According to r2SCAN on HSE06 geometries, the vacancy-Hf pair (VIn–HfIn) in bixbyite In$_2$O$_3$ (charge -1, spin 1/2, on the In site with 6 O at a mean 2.18 Å and the In site with 6 O at a mean 2.19 Å, about C1 symmetry, nucleus: O with 3 In at 2.16 to 2.30 Å, with the most spin) (remark: this charge is never the stable one) has an oxygen-17 quadrupole coupling constant (QCC) of -12.3 MHz and a Voronoi atomic spin population ρ of 0.788 electrons.
At the DD-PBE0 on HSE06 geometries level, the Zr-Zn pair (ZrAl–ZnAl) in wurtzite AlN (P6$_3$mc) (charge -1, spin 1/2, about Cs symmetry, nucleus: N with 3 Al at 1.86 to 1.87 Å and 1 Zr at 2.26 Å, 2.26 Å from the atom with the most spin) shows an isotropic ¹⁴N hfcc of -2.69 MHz, a dipolar hyperfine coupling T of ¹⁴N (A∥ = A$_{iso}$ + 2T) of 1.42 MHz, a ¹⁴N nuclear quadrupole coupling constant of 0.30 MHz and a Voronoi atomic spin population ρ of 0.051 electrons.